Calculated properties

formula, space group, theory, magnetic moment per atom [μB per atom], measured
Cs10AsPS8Cl4, Imm2, HSEsol, 0.00, -
Zn2MnO4, Pbam, r2SCAN, 0.00, -
SrLa2Cu6, P6/mmm, LDA, 0.00, -
YFe10Si2, C2/m, r2SCAN, 1.86, "YFe10Si2 (ThMn12 type, I4/mmm): saturation moment per atom 1.082 μB (77 K)"